Computed values

| Compound | Symmetry | System | Theory | Result |
|---|---|---|---|---|
| ZrNiCu<sub>4</sub> | F-43m, no. 216 | on the lattice of ZrAuCu4 | HSE06 hybrid DFT | calculated band gap 0.00 eV |
| stannite-type Zn<sub>2</sub>CuInS<sub>4</sub> | - | - | DFT-LDA | highest zone-centre vibration of the computed cell 346.3 cm⁻¹ |
| PbCdSn<sub>2</sub>Te<sub>4</sub> | Pmmm, no. 47 | - | r2SCAN meta-GGA | density 6.965 g/cm³; mean distance to the nearest neighbour 3.117 Å; lattice constant a 4.465 Å; lattice constant b 6.375 Å; lattice constant c 8.940 Å; mean distance from Te to its 6 nearest neighbours 3.170 Å |
| MgZn<sub>3</sub>S<sub>2</sub>Se<sub>2</sub> | P3m1, no. 156 | - | HSEsol | calculated smallest direct gap 2.614 eV |